- cesium strontium bromide CsSrBr3 (Cm, monoclinic): DFT (PBEsol) calculated smallest direct gap 4.383 eV
- CuAlTe2, sheet, +6% uniaxial strain in its plane, at right angles to a shortest lattice vector, other dimensions held: HSEsol calculated smallest direct gap 1.324 eV
- magnesium zinc tin oxide MgZnSn2O6 (R3, rhombohedral): HSE06@PBE calculated smallest direct gap 3.628 eV
- platinum arsenide PtAs2 (Pa-3, cubic): DFT (PBEsol) calculated smallest direct gap 0.979 eV
- Sn3GeO8 (I-42m, tetragonal), under 5 GPa pressure: PBE0 calculated smallest direct gap 3.749 eV
- titanium oxide TiO2 (Fd-3m, cubic), under biaxial strain of +1.2% in the (001) plane: DFT (PBE) calculated smallest direct gap 3.284 eV [experimental value: unstrained TiO2 (anatase, I41/amd): smallest direct gap = 3.5 eV]
- ScGe2SbTe5 (P3m1, trigonal), under biaxial strain of +3% in the (0001) plane: HSEsol calculated smallest direct gap 0.610 eV
- Ga3PAs2 (P3m1): DFT (r2SCAN) calculated smallest direct gap 1.040 eV
- magnesium zinc tungsten oxide MgZnW2O8 (P2, monoclinic): HSE06@PBE calculated smallest direct gap 4.917 eV
- Tl3SbCl6 (Fm-3m, cubic), under 1.5 GPa pressure: DFT (LDA) calculated smallest direct gap 0.947 eV
- cadmium zinc tin oxide CdZnSn4O10 (Amm2, orthorhombic): HSE06@PBE calculated smallest direct gap 2.575 eV
- Ca3GeS (Pm-3m, cubic): hybrid DFT (HSE06) calculated smallest direct gap 0.427 eV
- indium gallium aluminum antimonide InGaAl2Sb4 (Amm2, orthorhombic): TPSS calculated smallest direct gap 0.194 eV
- Hf3ZrO8 (P-4m2), at 12 GPa: DFT (PBE) calculated smallest direct gap 4.422 eV
- NbWReS6, sheet, +1% uniaxial strain in its plane, at right angles to a shortest lattice vector, other dimensions held: HSE06@PBE calculated smallest direct gap 1.857 eV
- KLiTe2 (P63/mmc): hybrid DFT (HSE06) calculated smallest direct gap 0.753 eV